Calculated properties

Q: What does r2SCAN give for Bi12HfO20 (No. 197)?
A: The calculated band gap is 2.75 eV.

Task: estimate the r2SCAN+rVV10 result for K2PbSnBr2Cl4 (111) (No. 14).
Answer: surface energy 0.24 J/m2

Task: estimate the HSE06 result for kesterite Cu2ZnSnSe4.
Answer: magnetic moment 0.00 μB/atom

Q: What does LDA give for YThBeAl2Si3 (No. 156)?
A: The density is 5.20 g/cm³, the energy above competing phases is 68 meV/atom and the states at Fermi level is 0.30 per eV per atom.